Calculated properties

Formula & Case & Theory & Remark & ETS − EIS, with the adsorbed reactant as initial state [eV] \\
\hline
reaction Ru(chd)(CO)3* → Ru(cyclo[CH2CHCHCHCHCH])(CO)3* + H* on Ru(10-15) & chd: 1,3-cyclohexadiene & optB88-vdW//rev-vdW-DF2 & the same calculation in rev-vdW-DF2 missed its lab check; the barrier may be far too high, as the path may not begin at the reactant's lowest pose; it probably has a faster way to split & 1.37 \\